Within r2SCAN, Pt2Cu3Au3 (Immm) is found to have a ħω_p of 6.06 eV, a √⟨v_F²⟩ of 7.26 ×10⁵ m/s, a product of electrical resistivity ρ and carrier mean free path λ of 10.5 ×10⁻¹⁶ Ω m², a minimum unscreened plasma frequency of 5.94 eV, a plasma frequency along the direction where it is highest of 6.28 eV and a product of bulk resistivity and mean free path (ρ0λ) along the optimal axis of 9.44 ×10⁻¹⁶ Ω m².